Au3Cu (Pm-3m), +2% uniaxial strain along [001], other dimensions held by WC (remark: doubtful) → DOS within ~0.2 eV of EF 0.335 states/eV per atom
Li2BiSbS6 (R-3) by DFT (PBEsol) → calculated bandgap 0.0 eV
cubic strontium hafnium oxide (Pm-3m), at 4 GPa by WC (remark: doubtful) → hole eff. mass (directional harmonic avg.) 1.270 m0
B27 titanium monosilicide by PET-MAD-S 1.6 (machine-learned potential) → Voigt–Reuss–Hill shear modulus 94.81 GPa, polycrystalline Young's modulus (Hill) 231.3 GPa, isotropic Poisson ratio (VRH) 0.220, polycrystalline longitudinal sound velocity 7.876 km s⁻¹, aggregate shear-wave velocity VS 4.721 km s⁻¹, Debye temperature from elastic constants 633.0 K [experiment: Young's modulus 214.84 GPa]
MgNi2AgGe2 (Pmn21) by DFT (PBEsol) → atomic volume 15 Å³ per atom
orthorhombic Sn6SSe5 (Amm2), -3% (001) biaxial strain by rev-vdW-DF2 → strain energy per atom 18.78 meV/atom, mean in-plane stress σ∥ (positive = tensile) -3.943 GPa
CsO3Cl (Pnma) by r2SCAN meta-GGA (remark: doubtful) → hole eff. mass (directional harmonic avg.) 5.681 m0
monoclinic CSi2O6 (C2) by DFT (PBEsol) (remark: doubtful: it includes the strain energy of another functional's geometry) → formation enthalpy -2.2 eV atom⁻¹
aluminium nitride, +0.8% (11-20) biaxial strain by MEAM (force field) → strain energy per atom 1.296 meV/atom, mean in-plane stress σ∥ (positive = tensile) 2.529 GPa
monoclinic Cd4S3Se (Cm), -1.5% (001) biaxial strain by PBE+D3(BJ) → calculated bandgap 0.9 eV
GaAlAs2 (P-4m2), -4.5% biaxial strain in the (001) plane by PET-OMAD-S (machine-learned potential) → atomic volume 22 Å³ per atom
monoclinic Hf2TiS6 (hafnium titanium sulfide) (C2/m) by DFT-LDA → hole eff. mass (directional harmonic avg.) 0.623 m0